First-principles data

Within HSE, Cd2 Se3 Sn2 Te1 (space group No. 99) (fixed Pb2Sn2Se3Te cell) is found to have a D(E) averaged from about 0.2 eV below to about 0.2 eV above EF of 0.057 states/eV per atom.
Ga2 O6 Rh1 (space group No. 58) was studied in GGA-PBEsol, where its ΔHf equals -1.23 eV per atom.
Mn2 Pb1 Si1 Y1 (space group No. 107) was studied in rMS-RPBEl (remark: not the ground state), where its magnetization M equals 0.86 Bohr magnetons per atom.
Sr2Mn4GaSi3 (space group Amm2) was studied in GGA-PBEsol, where its ρ equals 5.222 g/cm³, its average distance from each atom to its closest neighbor equals 2.520 Å, its a-axis length equals 5.660 Å, its b equals 5.659 Å, its c lattice constant equals 10.90 Å and its ⟨d⟩ from the Ga site to its 4 NNs equals 2.438 Å.
Ba2Zn2In (space group C2/c) was studied in r²SCAN, where its ΔHf equals -0.33 eV per atom.
Within PET-MAD-S 1.6 (machine-learned potential), Se1 Sn2 Te1 (space group No. 31) (remark: doubtful: it includes the strain energy of another functional's geometry) is found to have a ΔHf of -0.35 eV per atom.
Fr2 Li1 Na1 S2 (space group No. 115) was studied in r²SCAN, where its ΔHf equals -1.27 eV per atom.
Within TM, O2 Pb8 S3 Se1 Te2 (space group No. 25) is found to have a reflectance at 589 nm of 45.87 %, an index of refraction at 589 nm of 4.450, an index of refraction at 193 nm of 0.983 and an extinction coefficient κ (λ = 193 nm) of 1.887.